First-principles data

According to r2SCAN meta-GGA, VSbRh6 (P4/mmm) has a density of 11.45 g/cm³, a mean distance to the nearest neighbour of 2.663 Å, a mean distance from V to its 12 nearest neighbours of 2.686 Å and a mean distance from Sb to its 12 nearest neighbours of 2.766 Å. According to r2SCAN meta-GGA, ordered Hf1.5Zr0.5Co2Zn (C2) has a density of 10.81 g/cm³, a mean distance to the nearest neighbour of 2.447 Å, a lattice constant a of 6.556 Å, a lattice constant b of 7.330 Å, a lattice constant c of 6.554 Å and a β of the conventional cell of 104.3 °. According to r2SCAN meta-GGA, Ca5MgTe5S (Cm) has a density of 4.113 g/cm³, a mean distance to the nearest neighbour of 2.951 Å, a lattice constant a of 7.662 Å, a lattice constant b of 13.15 Å, a lattice constant c of 7.646 Å and a β of the conventional cell of 110.3 °. At the r2SCAN meta-GGA level, Hf2Ti2MoIr3 (F222) shows a density of 14.42 g/cm³, a mean distance to the nearest neighbour of 2.757 Å, a mean distance from Ti to its 14 nearest neighbours of 2.944 Å and a mean distance from Hf to its 14 nearest neighbours of 2.944 Å. According to HSE06 hybrid DFT, ordered Sc2Mo0.5W0.5O6 (Amm2) has a density of 4.926 g/cm³, a mean distance to the nearest neighbour of 1.929 Å, a lattice constant a of 5.484 Å, a lattice constant b of 5.484 Å, a lattice constant c of 14.61 Å and a mean distance from Mo to its 4 nearest neighbours of 1.756 Å. At the HSE06 hybrid DFT level, Ta2O3 (R-3) shows a density of 10.03 g/cm³, a mean distance to the nearest neighbour of 2.020 Å, a lattice constant a of 8.048 Å, a lattice constant c of 14.52 Å and a mean distance from Ta to its 5 nearest neighbours of 2.118 Å. At the r2SCAN meta-GGA level, HfZr3Se8 (P1) shows a density of 6.462 g/cm³, a mean distance to the nearest neighbour of 2.652 Å, a lattice constant a of 6.406 Å, a lattice constant b of 6.476 Å, a lattice constant c of 6.715 Å and a mean distance from Zr to its 7 nearest neighbours of 2.764 Å. At the r2SCAN meta-GGA level, VFe2C (Pna2_1) (remark: doubtful) shows a density of 7.213 g/cm³, a mean distance to the nearest neighbour of 2.025 Å, a lattice constant a of 5.270 Å, a lattice constant b of 4.581 Å, a lattice constant c of 6.662 Å and a mean distance from V to its 2 nearest neighbours of 2.086 Å. At the r2SCAN meta-GGA level, Ti2NbNi3Cu3Al3 (Imm2) shows a density of 6.723 g/cm³, a mean distance to the nearest neighbour of 2.541 Å, a lattice constant a of 4.190 Å, a lattice constant b of 12.58 Å, a lattice constant c of 5.963 Å and a mean distance from Ti to its 8 nearest neighbours of 2.557 Å. According to r2SCAN meta-GGA, Hf3Zr3In8 (Amm2) has a density of 8.708 g/cm³, a mean distance to the nearest neighbour of 3.024 Å, a lattice constant a of 3.151 Å, a lattice constant b of 14.42 Å, a lattice constant c of 14.50 Å and a mean distance from Hf to its 10 nearest neighbours of 3.113 Å. According to r2SCAN meta-GGA, Hf4NiPd7Sn4 (P-43m) has a density of 11.92 g/cm³, a mean distance to the nearest neighbour of 2.800 Å, a lattice constant a of 6.523 Å, a mean distance from Pd to its 8 nearest neighbours of 2.832 Å and a mean distance from Ni to its 8 nearest neighbours of 2.779 Å. According to HSE06 hybrid DFT, CsRbInBiI6 (F-43m) has a density of 4.316 g/cm³, a mean distance to the nearest neighbour of 3.364 Å, a lattice constant a of 12.61 Å, a mean distance from Cs to its 12 nearest neighbours of 4.460 Å and a mean distance from Rb to its 12 nearest neighbours of 4.460 Å.